Simulation summary

compound, symmetry, system, method, remark, result
Rh9IrTi2, P4/mmm, -, r2SCAN+SOC, -, D(E) averaged from about 0.4 eV below to about 0.4 eV above E_F 0.851 states/eV per atom
V6RhGa, Pm-3, "Fe substituting for Rh, 1 in 4", r2SCAN+rVV10, -, D(E) averaged from about 0.4 eV below to about 0.4 eV above E_F 0.961 states/eV per atom
Al4CuPt3Ca2, C222, "Ga on the Al site (site 1 of 3), 1 out of 12", SOGGA11, -, D(E) averaged from about 0.4 eV below to about 0.4 eV above E_F 0.484 states/eV per atom
YSc2, P-3m1, -, r²SCAN, -, D(E) averaged from about 0.4 eV below to about 0.4 eV above E_F 1.670 states/eV per atom
L12 GaFe3, -, -, GGA-PBEsol, -, D(E) averaged from about 0.4 eV below to about 0.4 eV above E_F 0.683 states/eV per atom; DOS spin polarization near E_F -13.38 %; Voigt–Reuss–Hill shear modulus 68.54 GPa; VRH Young's modulus 183.5 GPa; elastic stiffness constant C11 220.3 GPa; elastic stiffness constant C12 174.8 GPa
NbS (niobium monosulfide), P-6m2, "Se on the S site, dopant: Se, 12.5%", HSE06, "doubtful: the cells may differ in a second way, such as a distortion that only some of them made, so their differences needn't come from the stated change", D(E) averaged from about 0.4 eV below to about 0.4 eV above E_F 0.441 states/eV per atom
InZn12, I4/mmm, -, r²SCAN, -, D(E) averaged from about 0.4 eV below to about 0.4 eV above E_F 0.295 states/eV per atom
Au3Pd12Mn, P4/mmm, "Zn on the Pd site (site 5 of 5), 1 out of 24", r²SCAN, -, D(E) averaged from about 0.4 eV below to about 0.4 eV above E_F 0.919 states/eV per atom; DOS spin polarization near E_F -7.52 %; maximum local spin moment 4.266 μB
chromium gallium carbide MAX phase, -, "Be on the Ga site, 1 out of 8", HSE06, -, D(E) averaged from about 0.4 eV below to about 0.4 eV above E_F 0.314 states/eV per atom
Al2PtSr, R-3m, "neutral antisite Pt on the Al sublattice, 32 atoms per supercell", HSE06, -, D(E) averaged from about 0.4 eV below to about 0.4 eV above E_F 0.418 states/eV per atom
Pb4Sn4Pd7, Pm, -, GGA-PBEsol, -, D(E) averaged from about 0.4 eV below to about 0.4 eV above E_F 0.428 states/eV per atom; alloy formation enthalpy from the P2/m parent compounds Pd7Sn8 and Pd7Pb8 15.49 meV atom⁻¹
Co4MoNb, P-6m2, -, GGA-PBEsol, "doubtful: the cells may be in different spin or electronic states, so their differences needn't come from the stated change", D(E) averaged from about 0.4 eV below to about 0.4 eV above E_F 1.539 states/eV per atom
Pd2TiHf3, P4mm, "neutral vacancy on the Pd sublattice (13-fold site), 24 atoms per supercell", SOGGA, -, D(E) averaged from about 0.4 eV below to about 0.4 eV above E_F 0.814 states/eV per atom
Sc2TeS, P63/mmc, "(11-20) surface, 3.8 Å film", GGA-PBEsol, -, D(E) averaged from about 0.4 eV below to about 0.4 eV above E_F 0.760 states/eV per atom
La8GeSe7, I4/mmm, "neutral La vacancy (site 3 of 3), 32-atom cell", HSE06, -, D(E) averaged from about 0.4 eV below to about 0.4 eV above E_F 0.378 states/eV per atom
Pd7La, Fm-3m, -, HSE06, -, D(E) averaged from about 0.4 eV below to about 0.4 eV above E_F 0.684 states/eV per atom
InZnTi4N2, P-6m2, "S on the N site, 1 out of 8", r2SCAN-L, -, D(E) averaged from about 0.4 eV below to about 0.4 eV above E_F 0.506 states/eV per atom
Zn2AuBaSi, I4mm, -, r²SCAN, -, D(E) averaged from about 0.4 eV below to about 0.4 eV above E_F 0.359 states/eV per atom
NiRb2F5, P4/mmm, "Cs on the Rb site, 1 out of 8", GGA-PBEsol, -, D(E) averaged from about 0.4 eV below to about 0.4 eV above E_F 0.206 states/eV per atom; DOS spin polarization near E_F 7.62 %; total magnetization of the cell 0.334 μB; maximum local spin moment 0.068 μB
SrPt2Zn3, P6/mmm, "La substituting for Sr, 1 in 6", GGA-PBEsol, -, D(E) averaged from about 0.4 eV below to about 0.4 eV above E_F 0.385 states/eV per atom
A-site-ordered perovskite V4Cu3AgO12, -, "neutral antisite Ag on the vanadium sublattice, 40 atoms per supercell", r2SCAN+D3(BJ), "doubtful: a missing or small moment may come from starting with too little spin, or none", D(E) averaged from about 0.4 eV below to about 0.4 eV above E_F 0.390 states/eV per atom
Ta2W2MoS10, Cm, -, r2SCAN+D3(BJ), -, D(E) averaged from about 0.4 eV below to about 0.4 eV above E_F 0.214 states/eV per atom
Cu4ZrMg3, R-3m, "neutral vacancy on the Mg sublattice (8-fold site), 32 atoms per supercell", r2SCAN+SOC, -, D(E) averaged from about 0.4 eV below to about 0.4 eV above E_F 0.461 states/eV per atom
In2Ti3Se6, C2/m, -, LDA, -, D(E) averaged from about 0.4 eV below to about 0.4 eV above E_F 0.584 states/eV per atom